Compound	System	Theory	Remark	Result
polar orthorhombic (Pca21) ZrO2 with Y on 6.25% of the cation sites and Ta on 6.25% of the cation sites	(001) film at +2% biaxial strain, one quasi-random Zr28Y2Ta2O64 cell	r2SCAN+rVV10	-	effective coordination number of O 3.3; mean O bond length 2.151 Å
MoF$_{6}$ adsorbed at the bare (001) face of β-Mo$_{2}$N	0.69 intact molecules per nm²	vdW-DF2	the same calculation in r2SCAN+rVV10 missed its lab check; partly dissociated, with a bond stretched by over 18%; the surface is metastable, as it has a lower form	E$_{ads}$ (negative for stable adsorption) -3.63 eV
reaction SiI* + H* → HI* + Si* on Si-terminated tetragonal MoSi2(112) precovered with 7.3 Si per nm²	slab cell with a surface area of 1.24 nm²	optB88-vdW//rev-vdW-DF2	the same calculation in rev-vdW-DF2 missed its lab check on clean surfaces' barriers; an adsorbed state may be short-lived; the surface itself rearranges; the layer rearranges into a lower form than its reference; the search may have missed a lower arrangement of the layer; only an estimate, as no saddle converged	E$_{a}$ of the reverse step, with the products adsorbed apart as the reference 1.15 eV
amorphous InGaZnO4 (cooled at 270 K/ps)	O atom (bonded to 2 Ga and 1 Zn; 3.63 Å from the defect) at an O vacancy holding two H (charge +2; as one H on metal and a hydroxyl; the missing O was bonded to 2 In and 2 Zn; nearest metals Zn at 1.7 Å, Zn at 1.9 Å, In at 2.9 Å, In at 3.4 Å and Ga at 3.5 Å)	r2SCAN meta-GGA	not checked against measurements; a learned potential made the glass; includes a lasting rearrangement of the glass; without the cell's charged background, about 0.2 eV higher per unit of positive charge; with the core hole its sign may differ	O 1s binding energy shift in the initial-state approximation, relative to the O mean in the pristine film -0.24 eV; O 1s binding energy shift without final-state effects, relative to the same atom in the absence of the defect -0.19 eV
a free-standing (001) film of 6 cation layers cut from polar orthorhombic (Pca21) Hf0.5Zr0.5O2	polar axis c, Hf and Zr in alternate planes, with 1 NH3 taken up on each face per 26 Å² cell, faces named by its polarization as cut	one-shot HSE06 on r2SCAN+rVV10 orbitals and geometries	not checked against measurements; the film left that phase as it relaxed, and what it became depends on the search	surface excess energy per unit area relative to the parent crystal and gaseous NH$_{3}$ at 0 K, averaged over both sides 0.822 J m-2; formation energy relative to monoclinic P21/c bulk and gas-phase NH$_{3}$ at 0 K 292.8 meV per cation
second transition state in the aqueous cleavage of the Si-O bond of Si(OH)3-OGe(OH)3 (a cluster model of SiGe's oxide) by HF2⁻	3 further explicit waters, etchant at 1 mol/L, associative path; at this point: H transfer	B3LYP-D4/C-PCM	-	Si–O distance to the leaving group 1.824 Å; imaginary frequency magnitude 524 cm^-1
gas-phase dissociation c-C4F6 → C4F5 (SMILES F[C]1C(F)=C(F)C1(F)F) + F	parent molecule: hexafluorocyclobutene	PBE0-D3(BJ)//ωB97X-D3(BJ)	not checked against measurements	bond strength (BDE, 0 K) 4.79 eV
In-Zn-O in the amorphous phase (In:Zn at. ratio 1:1)	O atom (bonded to 1 In and 3 Zn; 2.56 Å from the defect) at interstitial H (charge -1; as H on metal; nearest metals Zn at 1.8 Å, In at 1.9 Å, Zn at 2.0 Å, Zn at 3.0 Å and In at 3.1 Å)	r2SCAN meta-GGA	not checked against measurements; a learned potential made the glass; it may ionize in a larger cell; usually not the lowest form at this charge; without the cell's charged background, about 0.2 eV higher per unit of positive charge; with the core hole its sign may differ	O 1s binding energy shift in the initial-state approximation, relative to the O mean in the pristine film -0.17 eV; O 1s binding energy shift without final-state effects, relative to the same atom in the absence of the defect -0.34 eV